Calculated properties

According to HSE06, a sheet of HfMoTe4 (same cell size and shape as TiMoTe4) (remark: doubtful: this k-mesh is coarse for a metal) has a work function of 4.94 eV.
According to PET-OMat-S (machine-learned potential), CrTiVN3 (P-3m1, trigonal) has a lowest optical phonon at the zone centre (negative if imaginary) of 99.98 cm⁻¹.
According to vdW-DF2, WNb2C3 (P-3m1, trigonal) (biaxially strained by -2% in the (0001) plane) has a density of states within about 0.2 eV of the Fermi level of 0.422 states/eV per atom.
According to PBEsol, Hf2Ti6CN3 (C2/m, monoclinic) (uniaxial [100] strain of -3%) has a density of states within about 0.4 eV of the Fermi level of 0.538 states/eV per atom, an energy relative to the unstrained cell of 8.389 meV/atom and a uniaxial stress, positive in tension of -6.789 GPa.
According to PBEsol, Fe3CoPdNi7 (Pmm2) (+1.5% biaxial strain in the (001) plane) has a net moment of 1.25 μB/atom.
At the PBE level, Sc3TlC (Pm-3m) shows a longitudinal speed of sound in a polycrystal of 5.787 km/s, a transverse speed of sound in a polycrystal of 3.641 km/s and an elastic Debye temperature of 447.9 K.
According to GW (G0W0 from PBE), Mg3ZnO4 (P4/mmm, tetragonal) (-3.6% uniaxial deformation along [001], cell otherwise fixed) has a calculated band gap of 4.84 eV.
According to PBE, H2CdSnO4 (Pm) (on the lattice of H2CdGeO4) (remark: doubtful) has a hole mass (harmonic mean over directions) of 1.945 m_e.